* monoclinic HfO₂ with a fluorinated (001) face carrying bridging fluorine at an areal density of 7.6 nm⁻², C atom (bonded to 3 H and Si; one of 2 alike) of intact adsorbed SiMe2(NMe2)2, coverage = 0.95/nm2: r2SCAN ΔSCF on r2SCAN+rVV10 geometries (remark: its lab check passed, but had no case like this; one of several forms of this termination; the surface is metastable, as it has a lower form) C 1s BE (vs. E_vac of the adsorbate-free surface, one-point calibration to experiment) 289.93 eV
* SiO₂(101) (α-cristobalite, 4.9 single silanols/nm²), band of the Zr-O stretch of O bonded to Hf and Zr (mixed with the Hf-O stretch of O bonded to Hf and Zr; one mode per cell) at the reacting site after the step Hf-O-H* + ZrCl4 → Hf-O-ZrCl3* + HCl (earlier: HfCl4 binds at O-H and loses Cl as HCl, then H2O replaces the grafted group's Cl with OH, releasing HCl (three times)), cell area 1.6 nm²: r2SCAN+rVV10 (remark: not checked against measurements; the product may have lower forms; less sure, as it couples to atoms that were held) IIR per cell (E ⊥ surface) 21 km/mol